Calculated properties

[r2SCAN] Rh4Y3La (R-3m): La 5d electron count per atom (filled states) = 2.2, occupied La 5d band center relative to the Fermi level = -2.63 eV, La 4f electron count per atom (filled states) = 0.2, occupied La 4f band center relative to the Fermi level = -2.04 eV, Y 4d electron count per atom (filled states) = 1.9, occupied Y 4d band center relative to the Fermi level = -2.46 eV
[r²SCAN+rVV10] MgSrRb2Br6 (P21/c): m_e* = 0.34 m₀